First-principles data

crystal, symmetry, system, theory, remark, result
pristine amorphous HfO₂ surface, -, "reaction Hf(CH3COO)3* + CH3COOH(g) → Hf(CH3COO)4* + H* (on O) at a top Hf atom (originally bonded to 5 O), 1.19 nm² surface cell", r2SCAN+rVV10, not checked against measurements; a state may be metastable; crowded by its periodic images; one patch of a glass that a learned potential made, reaction energy of the ligand's uptake -1.23 eV
polar orthorhombic HfO₂ (space group Pca2_1) with 12.5% of the cations replaced by Sc and 6.25% of the anions replaced by F, -, "stress-free, Hf₂₈Sc₄O₆₀F₄ SQS supercell, one configuration", r2SCAN+rVV10, -, effective coordination number around F 2.9; average bond distance of F to its bonded neighbors 2.213 angstrom
InGaZnO₄ (amorphous), -, "Zn atom (with a share of the trapped electrons; neighbours O at 1.99, 1.99 and 2.19 Å; nearest metal In at 2.55 Å; 1.61 Å from the defect) at an O vacancy holding one H (charge -1; as H on metal; the missing O was bonded to 3 In and 1 Zn; nearest metals Zn at 1.6 Å, In at 1.9 Å, In at 2.4 Å, In at 2.4 Å and Ga at 3.5 Å)", r2SCAN ΔSCF, "not checked against measurements; a learned potential made the glass; metals trap two of the electrons, and in HSE06 such forms are almost never as stable as charge +1; without the cell's charged background, about 0.2 eV higher per unit of positive charge", Zn 2p core-level binding energy shift relative to the Zn average in the defect-free film 0.33 eV
shorted FeCAP made of (001)-oriented Pca21 Hf₀.₅Zr₀.₅O₂ and Nb(110) electrodes, -, "8 cation layers thick, ordered alloy, bcc Nb strained to match the film, abrupt interfaces, single domain, polarization referenced to cubic fluorite", PBEsol with a finer k-mesh on r2SCAN+rVV10 geometries, the same calculation in HSE06 missed its lab check, n-type Schottky barrier with polarisation pointing away from the interface 0.94 eV; conduction-band offset from the electrode Fermi level (P toward the interface) 0.74 eV; Schottky barrier for holes Φ_Bp (P away from the contact) 3.12 eV; Φ_p (P pointing toward the interface) 3.32 eV
gas-phase reaction [GaBr3]2 → 2 GaBr3, -, -, a collision-limit estimate on CCSD(T)//PBE0-D3(BJ), not checked against measurements, "upper-bound log10 k(p→∞) at 200 °C, with k in s⁻¹ 9.1; upper-bound log10 k(p→∞) at 300 °C, with k in s⁻¹ 10.8; upper-bound log10 k(p→∞) at 400 °C, with k in s⁻¹ 12.0"
product complex of the gas-phase ligand exchange Al(CH3CH(CH3)O)(CH3)2 + AlCl3 → Al(CH3CH(CH3)O)(CH3)Cl + Al(CH3)Cl2, -, singlet state, r2SCAN-D4//ωB97X-D3(BJ), not checked against measurements, ΔH_298 with respect to the isolated reactants -239.4 kJ mol⁻¹
the reaction SiH2SiH2* → 2 SiH2* on Si-terminated PtSi(011) (axes b < a < c), -, -, harmonic transition-state theory on r2SCAN+rVV10//rev-vdW-DF2, the same calculation in rev-vdW-DF2 missed its lab check on barriers, "log10 of the forward rate coefficient in s⁻¹ at 200 °C 1.3; log10 of the forward rate coefficient in s⁻¹ at 300 °C 3.3; log10 of the forward rate coefficient in s⁻¹ at 400 °C 4.6; log10 k_b (s⁻¹ per site, unit coverages) at 300 °C 7.9"
monoclinic ordered Hf₀.₅Zr₀.₅O₂, "Pc, no. 7", "C_{O}-C_{O}, polar orthorhombic phase, Hf and Zr in alternate (001) planes, charge -2, at a 4-fold site of O and a 3-fold site of O, C1 symmetry, local vibrational mode: the highest of 2, mainly a stretch of C-C", HSE06 at r2SCAN's lattice, "its lab check passed, but had no case like this", harmonic vibrational frequency 1026 cm^-1